DFT results

harmonic transition-state theory on r2SCAN+rVV10//rev-vdW-DF2 predicts that the reaction Rh(C2H4)2(acac)* + O* → Rh(C2H4)2* + CH3C(O)2CHC(CH3)O* on Rh(111) precovered with 7.6 O per nm² (1.57 nm² cell, acac: acetylacetonate) (remark: the same calculation in rev-vdW-DF2 missed its lab check on clean surfaces' barriers; the layer has a lower arrangement that the search missed; the barrier may be too high, as the path starts above the reactants' lowest state; the layer rearranges into a higher form than its reference, and a lower one may exist; the search may have missed a lower arrangement of the layer; the barrier may be too low, as DFT didn't follow the whole path; DFT didn't follow the whole path; the slab's lower magnetic state isn't used; may be too fast, as any rise to the separated fragments isn't counted) has a log10 of the forward rate constant in s⁻¹ at 200 °C, per site at unit coverages of -3.8, a log10 of the forward rate constant in s⁻¹ at 300 °C, per site at unit coverages of -1.1 and a log10 of the forward rate constant in s⁻¹ at 400 °C, per site at unit coverages of 0.8. RPBE gives Re migration by the vacancy mechanism in Au (Fm-3m) (path: the lowest for long-range travel, on Au's site, paired with a vacancy of Au) (remark: the same calculation in PBEsol missed its lab check) a lowest principal value of the elastic dipole difference, saddle point minus orientation-averaged ground state (positive = expansive) of 1.7 eV, a middle principal value of the elastic dipole difference between the transition state and the orientational average of the ground state, positive for expansion of 2.9 eV and a maximum eigenvalue of the elastic dipole difference P_saddle − ⟨Pgs⟩, with ⟨ ⟩ the average over orientations (positive = expansive) of 8.5 eV. DD-r2SCAN predicts that the Sc_Hf–V_O complex in ordered Hf0.5Zr0.5O2 (Pc) (on the O sublattice with 2 Hf and 1 Zr neighbours, average bond length 2.11 Å, total magnetization 1 μB for q = +2 and 0 μB for q = +1) (remark: such values missed their lab check) has a 1D effective phonon energy ħΩ, charge +2, +2/+1 CCD of 33 meV, a reorganization energy in charge state +1, from the optimized geometry of charge state +2 of 1.39 eV, a Huang–Rhys factor for lattice relaxation after the charge-state change +2 → +1, evaluated in charge state +1 of 34, a 1D effective phonon energy ħΩ, charge +1, +2/+1 CCD of 36 meV and a PL band width W(0 K) for electron capture by the +2 state of 0.58 eV. transition-state theory on RPBE//r2SCAN+rVV10 gives the reaction H2O → OH* + H* (dissociative adsorption) on W(110) with a half-monolayer (2×1) array of O adatoms in 3-fold hollow positions (A = 1.13 nm² per surface cell) (remark: r2SCAN+rVV10 missed its lab check on barriers) a log10(rate/s⁻¹) per free site from the gas at 1 Torr, 300 °C of 0.4 and a log10(rate/s⁻¹) per free site from the gas at 1 Torr, 400 °C of 0.7. rev-vdW-DF2 predicts that SiH3CH3 adsorbed on Ni/Si-terminated NiSi(111) precovered with 1.9 dmap per nm² (1.54 nm² cell, dmap: 1-dimethylamino-2-propoxide) (remark: an adsorbed state may be short-lived; the layer has a lower arrangement that the search missed) has an internal C-H bond length of the adsorbate of 1.10 Å, an internal C-Si bond length of the adsorbate of 1.87 Å and an internal Si-H bond length of the adsorbate of 1.50 Å. RPBE on rescaled r2SCAN geometries gives He diffusing interstitially in Ti (P63/mmc) (remark: not checked against measurements) a 3D migration energy barrier Em without zero-point correction of 0.32 eV and a ZPE-corrected 3D migration barrier (ZPE from r2SCAN) of 0.26 eV. LAK on r2SCAN geometries gives a Zn atom (bonded to 4 O; 3.16 Å from the defect) at interstitial H (charge -1; as a hydroxyl; nearest metals Ga at 2.4 Å, Ga at 2.5 Å, In at 2.6 Å, In at 2.7 Å and Zn at 3.2 Å) in a-InGaZnO (In:Ga:Zn = 3:1:2) (remark: such values missed their lab check; a learned potential made the glass; it may ionize in a larger cell; metals trap two of the electrons, and in HSE06 such forms are almost never as stable as charge +1) a C_Q(⁶⁷Zn) of -16.3 MHz. PBEsol on HSE06 geometries predicts that the Si_C–F_i complex in 4H-SiC (P63mc) (4H polytype, charge 0, spin 1/2, on the hexagonal site of C, about Cs symmetry, nucleus: Si with 3 C at 1.84 to 1.86 Å and 1 Si at 2.24 Å, 2.24 Å from the atom with the most spin) (remark: this charge is never the stable one) has a net spin within the atom's Voronoi cell of 0.190 electrons. RPBE-D3//r2SCAN+rVV10 predicts that Si2Cl6 on Si(111) whose top Si atoms each carry one Cl (non-dissociative adsorption, θ = 0.87 nm⁻²) (remark: not checked against measurements) has an energy of adsorption, negative when adsorption is favorable of -0.32 eV. r2SCAN+rVV10 gives one H2 molecule in a-In2O3 (energetically preferred site in one glass model, centered 2.14 Å from the nearest atom of the unperturbed network, closest approach H–O at 1.98 Å, guest at rest) (remark: a learned potential made the glass; for the intact gas, which may also react with the glass) an ω_harm of the guest (highest mode, fixed host) of 4170 cm-1, a 2nd highest harmonic eigenfrequency of the guest with the glass immobilised of 730 cm-1, a 3rd highest harmonic vibrational wavenumber of the guest in the rigid glass of 710 cm-1, a harmonic wavenumber ν̃ of the 4th highest guest mode in a rigid glass matrix of 630 cm-1, a harmonic wavenumber ν̃ of the 5th highest guest mode in a rigid glass matrix of 470 cm-1 and a harmonic wavenumber ν̃ of the 6th highest guest mode in a rigid glass matrix of 330 cm-1. r2SCAN+rVV10 gives the etch step (*Ge)(*GeF)(*Si)SiF + H(g) → (*GeF)(*Si)SiHF + *Ge• (H• breaking the Si-Ge back bond, from the Si side) on F-terminated Si0.5Ge0.5(100)-(2×1) with one F per dimer atom (at a site with one Si that starts bonded to F at 1.59, Si at 2.35, Ge at 2.39 and Ge at 2.47 Å, whose 2.39 Å bond breaks, 1.22 nm² cell) (remark: its k-points omit Γ, so the gap may be too wide; one random arrangement of the alloy) an energy of the highest occupied state of the initial slab, referenced to vacuum of -7.05 eV and a lowest unoccupied orbital energy of the initial slab on the absolute vacuum scale of -5.64 eV. r2SCAN meta-GGA gives Sn migration by the vacancy mechanism in V2N (P-31m) (on V's site, paired with a vacancy of V) a Bader charge on Sn at the saddle point of 0.24 e, a Sn magnetic moment at the saddle point of 0 μ_B, a transition-state relaxation volume of 8.0 Å³, a d_min(Sn-N) at the TS of 2.22 Å and a d_min(Sn-V) at the TS of 2.73 Å. ωB97M-V/SMD//B3LYP-D4 with no outer waters predicts that [WF(OH)4(H2O)]⁻(aq) (triplet state, octahedral geometry) has an ε_HOMO of -6.633 eV, a LUMO energy (may be a diffuse state) of 0.775 eV, an implicit solvation energy of -337.7 kJ/mol and a μ about the COM of 7.89 D. ωB97M-V//ωB97X-D3(BJ) predicts that the gas-phase ligand exchange Nb(CH3)3Cl2 + Zn(C2H5)2 → Nb(C2H5)(CH3)3Cl + Zn(C2H5)Cl (remark: not checked against measurements; DFT didn't confirm the whole path; a lower saddle may exist; part of the path wasn't followed, so the barrier may be higher) has a 298 K enthalpy of the transition structure on the singlet PES relative to infinitely separated reactants of 15.9 kJ/mol. HSE06 hybrid DFT predicts that F on O's site next to F on O's site in cubic Y2O3 (Ia-3) (charge +1, spin 1/2, about C1 symmetry, nucleus: Y with 5 O at 2.21 to 2.35 Å and 1 F at 2.49 Å, 4.07 Å from the atom with the most spin, mean of 2 alike) (remark: hardly checked against measurements for such a metal; this charge is never the stable one; the orbital term is left out, and may be large; the isotropic part lacks core polarization) has a ⁸⁹Y Fermi contact coupling a_iso of -30.5 MHz and an anisotropic ⁸⁹Y hyperfine parameter b (A∥ = a + 2b) of -3.23 MHz. RPBE on rescaled r2SCAN geometries predicts that a suspended (010)-oriented film, 0.69 nm in thickness, of PdSi (Pnma) (4-layer slab) (remark: this method missed its lab check on elements' work functions) has a workfunction ϕ of 4.48 eV.